Crystal, Space group, experimental value, Method, Computed band gap [eV]
Pb2CdF6, P-3m1, -, hybrid DFT (HSE06), 5.02
Al2Si2O5(OH)4, P1, -, an optimally tuned hybrid, 9.54
RhSbAs, P2_1/c, "band gap = 0.4 eV (ceramic, 300 to 500 K, approximate thermal gap, sintered sample, resistivity vs temperature)", hybrid DFT (HSE06), 0.59
BaFe2O4, P31m, -, r2SCAN+U, 3.61